SmHgW2O8 (space group P-1) was studied in the Bethe-Salpeter equation (on r2SCAN's bands), where its binding energy of the lowest singlet exciton by the Bethe-Salpeter equation equals 0.863 eV, its height of the first bright exciton above the lowest singlet equals 0.000 meV, its separation of the lowest singlet from the first that isn't dark equals 0.000 meV, its total oscillator strength of the first bright exciton equals 1.56 per nm³, its best-polarised oscillator strength of the first bright exciton equals 4.7 per nm³ and its height of the lowest singlet exciton above the lowest triplet equals 692.4 meV.
Within the Bethe-Salpeter equation (on r2SCAN's bands), ordered Ga0.25Al0.75N (space group P3m1, #156) is found to have a binding energy of the lowest singlet exciton by the Bethe-Salpeter equation of 0.195 eV, a height of the first bright exciton above the lowest singlet of 0.000 meV, a separation of the lowest singlet from the first that isn't dark of 0.000 meV, a total oscillator strength of the first bright exciton of 0.91 per nm³ and a best-polarised oscillator strength of the first bright exciton of 1.4 per nm³.
Within the Bethe-Salpeter equation (on r2SCAN's bands), K2PdV2O7 (space group C2/c) is found to have a binding energy of the lowest singlet exciton by the Bethe-Salpeter equation of 1.494 eV, a height of the first bright exciton above the lowest singlet of 953 meV, a separation of the lowest singlet from the first that isn't dark of 708 meV, a total oscillator strength of the first bright exciton of 0.34 per nm³, a best-polarised oscillator strength of the first bright exciton of 1.0 per nm³ and a height of the lowest singlet exciton above the lowest triplet of 418.5 meV.
Within the Bethe-Salpeter equation (on r2SCAN's bands), Ba1 K2 O8 Pd1 V2 (space group P-1, #2) is found to have a binding energy of the lowest singlet exciton by the Bethe-Salpeter equation of 1.831 eV, a height of the first bright exciton above the lowest singlet of 1217 meV, a separation of the lowest singlet from the first that isn't dark of 1102 meV, a total oscillator strength of the first bright exciton of 0.29 per nm³, a best-polarised oscillator strength of the first bright exciton of 0.9 per nm³ and a height of the lowest singlet exciton above the lowest triplet of 419.9 meV.
AgOCN (space group P21/m) was studied in the Bethe-Salpeter equation (on r2SCAN's bands), where its binding energy of the lowest singlet exciton by the Bethe-Salpeter equation equals 0.941 eV, its height of the lowest singlet exciton above the lowest triplet equals 433.6 meV, its best-polarised oscillator strength of the first bright exciton equals 0.7 per nm³, its total oscillator strength of the first bright exciton equals 0.23 per nm³, its separation of the lowest singlet from the first that isn't dark equals 331 meV and its height of the first bright exciton above the lowest singlet equals 331 meV.
Cr1 F10 Kr2 (space group R-3m, #166) was studied in the Bethe-Salpeter equation (on r2SCAN's bands), where its binding energy of the lowest singlet exciton by the Bethe-Salpeter equation equals 2.341 eV, its height of the first bright exciton above the lowest singlet equals 945 meV, its separation of the lowest singlet from the first that isn't dark equals 545 meV, its total oscillator strength of the first bright exciton equals 0.11 per nm³, its best-polarised oscillator strength of the first bright exciton equals 0.2 per nm³ and its height of the lowest singlet exciton above the lowest triplet equals 608.7 meV.
C10H17 (space group P-1, #2) was studied in the Bethe-Salpeter equation (on r2SCAN's bands), where its binding energy of the lowest singlet exciton by the Bethe-Salpeter equation equals 1.102 eV, its height of the lowest singlet exciton above the lowest triplet equals 2077.7 meV and its separation of the lowest singlet from the first that isn't dark equals 93 meV.
Within the Bethe-Salpeter equation (on r2SCAN's bands), Ba2RuC18H18Cl6 (space group P-1, #2) is found to have a binding energy of the lowest singlet exciton by the Bethe-Salpeter equation of 2.340 eV, a height of the lowest singlet exciton above the lowest triplet of 493.7 meV and a separation of the lowest singlet from the first that isn't dark of 1734 meV.
Within the Bethe-Salpeter equation (on r2SCAN's bands), O6 Sn1 Ta2 (space group C2/c, #15) (gap: G0W0) is found to have a binding energy of the lowest singlet exciton by the Bethe-Salpeter equation of 0.308 eV, a height of the first bright exciton above the lowest singlet of 165 meV, a separation of the lowest singlet from the first that isn't dark of 149 meV and a height of the lowest singlet exciton above the lowest triplet of 10.7 meV.
Ba1 Bi2 O6 (space group P-31m, #162) was studied in the Bethe-Salpeter equation (on r2SCAN's bands), where its binding energy of the lowest singlet exciton by the Bethe-Salpeter equation equals 0.470 eV, its height of the lowest singlet exciton above the lowest triplet equals 355.5 meV, its best-polarised oscillator strength of the first bright exciton equals 0.8 per nm³, its total oscillator strength of the first bright exciton equals 0.51 per nm³, its separation of the lowest singlet from the first that isn't dark equals 55 meV and its height of the first bright exciton above the lowest singlet equals 55 meV.
Within the Bethe-Salpeter equation (on r2SCAN's bands), Al6 Ca6 Ga6 Hf6 La6 O48 Sb1 Sc1 (space group R-3, #148) is found to have a binding energy of the lowest singlet exciton by the Bethe-Salpeter equation of 0.827 eV, a separation of the lowest singlet from the first that isn't dark of 702 meV and a height of the lowest singlet exciton above the lowest triplet of 25.1 meV.
F28 H8 K10 Li1 N2 Rh1 Zn6 (space group P1, #1) was studied in the Bethe-Salpeter equation (on r2SCAN's bands), where its binding energy of the lowest singlet exciton by the Bethe-Salpeter equation equals 4.206 eV and its height of the lowest singlet exciton above the lowest triplet equals 598.6 meV.
Mg3ZnO2(NO3)(OH)3 (space group P21) was studied in the Bethe-Salpeter equation (on r2SCAN's bands), where its binding energy of the lowest singlet exciton by the Bethe-Salpeter equation equals 2.248 eV, its separation of the lowest singlet from the first that isn't dark equals 1399 meV and its height of the lowest singlet exciton above the lowest triplet equals 461.2 meV.
Rb12 Se19 Th6 (space group P1, #1) was studied in the Bethe-Salpeter equation (on r2SCAN's bands), where its binding energy of the lowest singlet exciton by the Bethe-Salpeter equation equals 1.147 eV, its separation of the lowest singlet from the first that isn't dark equals 992 meV and its height of the lowest singlet exciton above the lowest triplet equals 416.2 meV.
Within the Bethe-Salpeter equation (on r2SCAN's bands), Cs1 I1 O3 (space group R3m, #160) is found to have a binding energy of the lowest singlet exciton by the Bethe-Salpeter equation of 0.597 eV, a height of the first bright exciton above the lowest singlet of 0.000 meV, a separation of the lowest singlet from the first that isn't dark of 0.000 meV, a total oscillator strength of the first bright exciton of 1.82 per nm³, a best-polarised oscillator strength of the first bright exciton of 2.7 per nm³ and a height of the lowest singlet exciton above the lowest triplet of 476.7 meV.
orthorhombic perovskite TlCaCl3 (gap: G0W0) was studied in the Bethe-Salpeter equation (on r2SCAN's bands), where its binding energy of the lowest singlet exciton by the Bethe-Salpeter equation equals 0.668 eV, its height of the first bright exciton above the lowest singlet equals 0.000 meV, its separation of the lowest singlet from the first that isn't dark equals 0.000 meV, its total oscillator strength of the first bright exciton equals 1.79 per nm³, its best-polarised oscillator strength of the first bright exciton equals 5.4 per nm³ and its height of the lowest singlet exciton above the lowest triplet equals 190.5 meV.
Al3 Au1 Cs4 Fe3 H18 (space group P2/m, #10) was studied in the Bethe-Salpeter equation (on r2SCAN's bands), where its binding energy of the lowest singlet exciton by the Bethe-Salpeter equation equals 1.365 eV, its height of the lowest singlet exciton above the lowest triplet equals 436.8 meV and its separation of the lowest singlet from the first that isn't dark equals 888 meV.
Ba3NiO4 (space group I4/mmm) was studied in the Bethe-Salpeter equation (on r2SCAN's bands), where its binding energy of the lowest singlet exciton by the Bethe-Salpeter equation equals 1.529 eV, its height of the first bright exciton above the lowest singlet equals 1120 meV, its separation of the lowest singlet from the first that isn't dark equals 1120 meV, its total oscillator strength of the first bright exciton equals 0.90 per nm³, its best-polarised oscillator strength of the first bright exciton equals 1.4 per nm³ and its height of the lowest singlet exciton above the lowest triplet equals 640.6 meV.